rev-vdW-DF2 gives aluminum adatom on free-standing single-layer 1T-PtSe$_2$ (remark: depends on the cell's size; the same atoms are lower as another defect; not checked against measurements) a formation energy when neutral (from fcc Al) of 1.01 eV. r2SCAN+rVV10 gives Al substituting for In in free-standing monolayer InSe (remark: a lower bound, as the guest's own compounds aren't counted; not checked against measurements) a formation energy when neutral (In-rich, with Al from fcc Al) of -0.40 eV and a formation energy when neutral (Se-rich, with Al from fcc Al) of -1.60 eV. rev-vdW-DF2 predicts that As on S's site in free-standing monolayer 1T-PtS2 (remark: not checked against measurements) has a formation energy when neutral (from solid As and α-S) of 1.24 eV. HSE06 gives Al interstitial within a freestanding 2H-WSe$_2$ monolayer (remark: the same atoms are lower as another defect; not checked against measurements) a formation energy when neutral (from fcc Al) of 4.45 eV. HSE06 gives vanadium on Mo's site in free-standing monolayer 2H-MoSe2 (remark: a hybrid suits the metal reservoir poorly; a lower bound, as the guest's own compounds aren't counted; not checked against measurements) a formation energy when neutral (Mo-rich, with V from bcc V) of 0.18 eV and a formation energy when neutral (Se-rich, with V from bcc V) of -2.13 eV. r2SCAN+rVV10 predicts that P_Se in free-standing puckered monolayer GeSe (remark: a lower bound, as the guest's own compounds aren't counted; not checked against measurements) has a formation energy when neutral (Ge-rich, with P from black P) of 1.28 eV and a formation energy when neutral (Se-rich, with P from black P) of 1.45 eV. rev-vdW-DF2 predicts that N atom occupying the B lattice site of a freestanding h-BN single layer (remark: not checked against measurements) has a formation energy when neutral (from N2 gas and α-B) of 6.39 eV, a formation energy when neutral (B-rich) of 8.94 eV and a formation energy when neutral (N-rich) of 3.84 eV. r2SCAN+rVV10 gives a vacancy of S in free-standing monolayer MoSSe (Janus 2H) (remark: not checked against measurements) a formation energy when neutral (from α-S) of 3.19 eV. HSE06 gives W_Mo–H_ad complex in free-standing monolayer 2H-MoS$_2$ (remark: a lower bound, as the guest's own compounds aren't counted; not checked against measurements) a formation energy when neutral (Mo-rich, with W from bcc W and H from H2 gas) of 1.76 eV and a formation energy when neutral (S-rich, with W from bcc W and H from H2 gas) of -1.16 eV. HSE06 gives CH2 on S's site in free-standing monolayer 2H-WS2 (remark: a lower bound, as the guest's own compounds aren't counted; not checked against measurements) a formation energy when neutral (W-rich, with C from graphite and H from H2 gas) of 0.74 eV and a formation energy when neutral (S-rich, with C from graphite and H from H2 gas) of 2.11 eV. rev-vdW-DF2 gives F substituting for Te in free-standing monolayer 2H-WTe$_2$ (remark: not checked against measurements) a formation energy when neutral (from F2 gas and solid Te) of -0.88 eV. rev-vdW-DF2 predicts that Cd on Ga's site in free-standing monolayer GaSe (remark: not checked against measurements) has a formation energy when neutral (from hcp Cd and solid Ga) of 1.16 eV. HSE06 gives V_S in free-standing monolayer 1T-HfS$_2$ (remark: depends on the cell's size; not checked against measurements) a formation energy when neutral (from α-S) of 4.03 eV, a formation energy when neutral (Hf-rich) of 1.37 eV and a formation energy when neutral (S-rich) of 4.03 eV. r2SCAN+rVV10 predicts that Se_Zr point defect in suspended monolayer 1T-ZrSe$_2$ (remark: depends on the cell's size; not checked against measurements) has a formation energy when neutral (from solid Se and hcp Zr) of 5.53 eV, a formation energy when neutral (Zr-rich) of 7.77 eV and a formation energy when neutral (Se-rich) of 1.05 eV. HSE06 predicts that In on Si's site in free-standing monolayer MoSi2N4 (remark: not checked against measurements) has a formation energy when neutral (from solid In and diamond-structure Si) of 4.91 eV. HSE06 predicts that Ga_Sn in free-standing puckered monolayer SnS (remark: not checked against measurements) has a formation energy when neutral (from solid Ga and α-Sn) of 0.47 eV. rev-vdW-DF2 predicts that free-standing GaS monolayer with an Ni adatom (remark: not checked against measurements) has a formation energy when neutral (from fcc Ni) of 1.71 eV. rev-vdW-DF2 predicts that atomic titanium adsorbed on a freestanding buckled honeycomb monolayer of antimony (remark: not checked against measurements) has a formation energy when neutral (from hcp Ti) of 1.56 eV. r2SCAN+rVV10 predicts that aluminum adatom on free-standing single-layer 1T-HfSe$_2$ (remark: depends on the cell's size; not checked against measurements) has a formation energy when neutral (from fcc Al) of 1.43 eV. r2SCAN+rVV10 predicts that Re on Mo's site beside an adatom of H in free-standing monolayer 2H-MoTe2 (remark: the same atoms are lower as another defect; not checked against measurements) has a formation energy when neutral (from hcp Re, H2 gas and bcc Mo) of 2.83 eV. rev-vdW-DF2 gives Ag on Pd's site beside a vacancy of Se in free-standing monolayer PdSe2 (pentagonal) (remark: a lower bound, as the guest's own compounds aren't counted; not checked against measurements) a formation energy when neutral (Se-rich, with Ag from fcc Ag) of 2.10 eV and a formation energy when neutral (Pd-rich, with Ag from fcc Ag) of 2.29 eV. rev-vdW-DF2 gives Ti_S point defect in suspended monolayer 1T-SnS$_2$ (remark: the same atoms are lower as another defect; not checked against measurements) a formation energy when neutral (from hcp Ti and α-S) of 1.36 eV. HSE06 predicts that free-standing phosphorene monolayer with F at one P site (remark: not checked against measurements) has a formation energy when neutral (from F2 gas and black P) of -1.53 eV and a formation energy when neutral (with P from the monolayer itself and the rest from the elements) of -1.52 eV.